{"formula": "ZnTe (F-43m) with 6.25% of the Zn atoms replaced by Cu (1.1×10²¹ cm⁻³)", "case": "regular array of uncharged dopant atoms, r2SCAN+rVV10-optimized cell of the undoped host, spin-orbit effects omitted", "xc": "DFT (r2SCAN)", "remark": "not checked against measurements", "energy of the conduction valley at L relative to the band edge (undoped host) [eV]": 0.355, "change on doping in the energy of the conduction valley at L relative to the band edge [eV]": -0.002}
{"formula": "SiGe (F-43m) with S replacing 1.56% of the Si atoms (3.7×10²⁰ cm⁻³)", "case": "ordered alloy, neutral dopants in a periodic supercell, undoped r2SCAN lattice parameters, -43m site symmetry, without SOC", "xc": "LAK on r²SCAN geometries", "remark": "not checked against measurements; another form is close in energy, and other methods may prefer it; its carriers are neither clearly free nor bound", "energy of the conduction valley at L relative to the band edge (undoped host) [eV]": 0.451}
{"formula": "SiGe (F-43m) with V replacing 3.12% of the Ge atoms (7.3×10²⁰ cm⁻³)", "case": "ordered-alloy model without spin-orbit coupling, periodic arrangement of neutral dopant atoms, undoped bulk r2SCAN cell dimensions", "xc": "TASK on r²SCAN geometries", "remark": "not checked against measurements", "energy of the conduction valley at L relative to the band edge (undoped host) [eV]": 0.541}
{"formula": "GaSb (F-43m) with 6.25% of the Ga atoms replaced by Cd (1.1×10²¹ cm⁻³)", "case": "regular array of uncharged dopant atoms, r2SCAN+rVV10-optimized cell of the undoped host, spin-orbit effects omitted", "xc": "LAK on r²SCAN geometries", "remark": "not checked against measurements", "energy of the conduction valley at L relative to the band edge (undoped host) [eV]": 0.132, "change on doping in the energy of the conduction valley at L relative to the band edge [eV]": -0.009, "energy of the conduction valley at 0.81 of the way from Γ to X relative to the band edge (undoped host) [eV]": 0.467, "change on doping in the energy of the conduction valley at 0.81 of the way from Γ to X relative to the band edge [eV]": -0.008}
{"formula": "AlSb (F-43m) with Ge replacing 1.56% of the Al atoms (2.7×10²⁰ cm⁻³)", "case": "regular array of uncharged dopant atoms, r2SCAN+rVV10-optimized cell of the undoped host, spin-orbit effects omitted", "xc": "LAK on r²SCAN geometries", "remark": "not checked against measurements", "energy of the conduction valley at L relative to the band edge (undoped host) [eV]": 0.216, "change on doping in the energy of the conduction valley at L relative to the band edge [eV]": -0.004, "energy of the conduction valley at Γ relative to the band edge (undoped host) [eV]": 0.706, "change on doping in the energy of the conduction valley at Γ relative to the band edge [eV]": -0.019}
{"formula": "SiGe (F-43m) with Mn replacing 1.56% of the Si atoms (3.7×10²⁰ cm⁻³)", "case": "ordered-alloy model without spin-orbit coupling, periodic arrangement of neutral dopant atoms, undoped bulk r2SCAN cell dimensions", "xc": "DFT (r2SCAN)", "remark": "not checked against measurements; its carriers are neither clearly free nor bound", "energy of the conduction valley at L relative to the band edge (undoped host) [eV]": 0.421, "change on doping in the energy of the conduction valley at L relative to the band edge [eV]": 0.001}
{"formula": "SiGe (F-43m) with Pb replacing 1.56% of the Ge atoms (3.7×10²⁰ cm⁻³)", "case": "ordered-alloy model without spin-orbit coupling, periodic arrangement of neutral dopant atoms, undoped bulk r2SCAN cell dimensions", "xc": "DFT (r2SCAN)", "remark": "not checked against measurements", "energy of the conduction valley at L relative to the band edge (undoped host) [eV]": 0.421, "change on doping in the energy of the conduction valley at L relative to the band edge [eV]": -0.007}